1. NbSSe, free-standing 2D crystal, +0.5% biaxial strain in its plane: DFT-PBEsol (remark: doubtful) work function 5.89 eV